formula, symmetry, method, shear modulus (Hill average) [GPa], Young's modulus (Hill average) [GPa], elastic constant C11 [GPa], elastic constant C12 [GPa], elastic constant C44 [GPa]
cubic Cl6Cs2GaLi, Fm-3m, PBEsol, 13.57, 34.59, 37.55, 19.59, 17.89